Simulation summary

Calculations on gas-phase Pt(OH)(hfac) → Pt(OH) + hfac (hfac: hexafluoroacetylacetonato) with PBE0-D3(BJ)//ωB97X-D3(BJ) (remark: not checked against measurements) yield a 0 K bond dissociation energy of 3.59 eV.

With r2SCAN+rVV10, we obtain for a ferroelectric Pca2_1 Hf0.5Zr0.5O2(001) film sandwiched between V(110) electrodes under short-circuit conditions (8 cation planes thick, ordered alloy, bcc V strained to fit the film, abrupt single-domain model, polarization counted from cubic fluorite, polarized from bottom to top, with one O moved from the film's outermost layer into the electrode at the bottom interface, one per 79 Å², neutral cell) (remark: not checked against measurements) a ΔNe (Bader, defect to bottom electrode's own atoms) of -0.07, an electrons transferred from defect to top-electrode atoms (Bader) of -0.45, a Bader charge, displaced O atom of -1.38 e and a depth of the moved O beyond the electrode's first metal plane of 3.04 Å.